## product complex of the gas-phase ligand exchange Mo(N(CH3)2)4 + Al(CH3)3 → Mo(N(CH3)2)3(CH3) + Al(N(CH3)2)(CH3)2, singlet
ωB97X-V results
remark: spin-contaminated
Mo–N distance (bond broken in the reaction): 2.47 Å
Mayer bond order for the molybdenum–nitrogen bond that undergoes cleavage in the reaction: 0.28
Al–C distance (bond broken in the reaction): 4.13 Å
Mayer bond order for the aluminum–carbon bond that undergoes cleavage in the reaction: 0.00
Mo-C internuclear distance for the bond formed in going from reactants to products: 2.13 Å
MBO(Mo–C) for the bond formed during the reaction: 1.18

## gas-phase protolysis Mo((CH3)3CN)2(N(CH3)2)2 + CH3OH → Mo((CH3)3CN)2(N(CH3)2)(CH3O) + HN(CH3)2
ωB97X-D3(BJ) results
R_Mo–N (reacting bond in reactant 1): 1.96 Å
MBO(Mo–N) for the reacting bond in the first reactant: 0.81
Hirshfeld charge of Mo in the first reactant: 0.76 e
length of the reacting H–O bond in the second reactant: 0.96 Å
H–O Mayer bond order in the second reactant (reacting bond): 0.98

## gas-phase reaction MoF5 + N2H4 → Mo(NH2NH)F4 + HF
ωB97X-D3(BJ) results
Mo-N distance (new bond, first product): 1.98 Å
Mayer bond order (MBO) of the newly formed Mo–N bond in the first product: 1.61
Mo Hirshfeld charge (first product): 0.93 e
d(H–F) of the new bond in the second product: 0.93 Å
Mayer bond order of the new H-F bond in the second product: 0.97

## product complex of the gas-phase ligand exchange Mo((CH3)3CN)2(N(CH3)2)2 + BH3 → MoH((CH3)3CN)2(N(CH3)2) + BH2N(CH3)2, singlet
ωB97X-D3(BJ) results
Mo–N distance (bond broken in the reaction): 2.22 Å
Mayer bond order for the molybdenum–nitrogen bond that undergoes cleavage in the reaction: 0.52
B–H distance (bond broken in the reaction): 3.75 Å
Mayer bond order for the boron–hydrogen bond that undergoes cleavage in the reaction: 0.00
Mo-H internuclear distance for the bond formed in going from reactants to products: 1.71 Å
MBO(Mo–H) for the bond formed during the reaction: 0.84